Computed values

ordered CoGa<sub>0.8</sub>Al<sub>0.2</sub> (space group P4/mmm), [110] axis strained uniaxially by +1.5% by DFT (LDA) (remark: doubtful: the average over energy may be far from the value at the Fermi level itself, and can even change the other way) => DOS within ~0.2 eV of E<sub>F</sub> 0.629 states/eV per atom
Cu<sub>4</sub>Zn<sub>5</sub> (space group I4/mmm), (001) in-plane biaxial strain of -1% by DFT-r2SCAN => DOS within ~0.2 eV of E<sub>F</sub> 0.206 states/eV per atom, mean in-plane stress σ<sub>∥</sub> (positive = tensile) -0.426 GPa
Cu2CdGeS2Te2 (space group P1) by WC => calculated E<sub>gap</sub> 0.00 eV
ordered HgS<sub>0.25</sub>Se<sub>0.5</sub>Te<sub>0.25</sub> (space group R3m), (10-10) in-plane biaxial strain of -1.5% by N12 => ΔE vs. the undeformed cell 2.782 meV per atom, mean in-plane stress σ<sub>∥</sub> (positive = tensile) -0.978 GPa
VP<sub>4</sub> (space group C2/c), (100) in-plane biaxial strain of +1% by PET-MAD-S 1.6 (machine-learned potential) => V/N 15.9 Å^3/atom
IrCo6Ni5 (space group Cmmm) by DFT-HSE06 (remark: doubtful: it includes the strain energy of another functional's geometry) => heat of formation -0.10 eV per atom
In<sub>3</sub>BNAs<sub>3</sub> (space group R3m) by SOGGA => calculated E<sub>gap</sub> 0.00 eV
Cr<sub>2</sub>OSBr<sub>2</sub> (space group Pmmn), at p = 1.5 GPa by PBE0 => largest on-site spin moment 2.778 Bohr magnetons